HSE06 hybrid DFT predicts that Sc5GaN6 in C2/m ((001) biaxial strain, ε = +1%) has a unit-cell parameter a of 5.518 angstrom, a cell length b of 9.552 angstrom, a c of 5.448 angstrom, a ρ of 4.653 g/cm^3, a nearest-neighbor distance averaged over all atoms of 2.230 angstrom and a shortest Sc–X distance (X in the first shell) of 2.228 angstrom.
MACE-MPA-0+D3(BJ) (machine-learned potential) gives Bi2LaGaO6 in R3 (remark: without LO-TO splitting) an ω_max(Γ) of 571 cm-1.
DFT (PBEsol) gives MnNi5Ga6 in Immm (-1% biaxial strain in the (001) plane) (remark: not the ground state) a unit-cell parameter a of 3.960 angstrom, a cell length b of 5.875 angstrom, a c of 12.22 angstrom, a ρ of 8.954 g/cm^3, a nearest-neighbor distance averaged over all atoms of 2.460 angstrom and a shortest Ga–X distance (X in the first shell) of 2.445 angstrom.
r2SCAN meta-GGA gives Sc3C2 in R-3m (under an applied pressure of 5 GPa) a unit-cell parameter a of 3.321 angstrom, a c of 24.93 angstrom, a ρ of 3.324 g/cm^3 and a nearest-neighbor distance averaged over all atoms of 2.223 angstrom.
r2SCAN meta-GGA gives YWN3 in C2/c (under an applied pressure of 5 GPa) a V/N of 14.0 Å3/atom.
EV93 gives SrCa2As2 in P-3m1 a harmonic average of the effective mass of holes over crystal directions of 0.666 m_e.
HSE06 hybrid DFT predicts that Ru4AgPt3Al8 in I4/mmm has an electronic density of states near the Fermi level (within about 0.4 eV) of 0.184 states/eV per atom.
HSE06 hybrid DFT gives wurtzite ZnPo (remark: without LO-TO splitting) an ω_max(Γ) of 161 cm-1.